Calculated properties

Q: What does HSE06 give for V_Ga near the Si3N4/Al0.25Ga0.75N interface on the polar faces of Al0.25Ga0.75N (3.9-Å depth in Al0.25Ga0.75N relative to interface 2, (000-1) (N-polar) Al0.25Ga0.75N face adjoining Si3N4, bonded to 4 N atoms) (remark: one site in one model; the defect moves or rebonds away from this site; not converged with the cell's size; this method missed its lab check)?
A: The ε_vert(-2→-3) − E_VBM(Al0.25Ga0.75N) is 3.37 eV, the lattice relaxation energy following the vertical -2 → -3 transition is 0.76 eV, the ε_vert(-3→-2) − E_VBM(Al0.25Ga0.75N) is 1.92 eV, the lattice relaxation energy following the vertical -3 → -2 transition is 0.69 eV and the mass-weighted atomic displacement on charge capture or emission, ΔQ (-2/-3) is 2.3 amu^½ Å.

Task: estimate the HSE06 result for V_Ga near the SiO2/Al0.25Ga0.75N interface on the polar faces of Al0.25Ga0.75N (1.2-Å depth in Al0.25Ga0.75N relative to interface 2, (000-1) (N-polar) Al0.25Ga0.75N face adjoining SiO2, bonded to 4 N atoms) (remark: one site in one model; the defect moves or rebonds away from this site; includes a wider rearrangement of the stack; not converged with the cell's size; this method missed its lab check; includes rebonding).
Answer: ε_vert(+3→+2) − E_VBM(Al0.25Ga0.75N) 2.57 eV, lattice relaxation energy following the vertical +3 → +2 transition 1.54 eV and mass-weighted atomic displacement on charge capture or emission, ΔQ (+3/+2) 6.8 amu^½ Å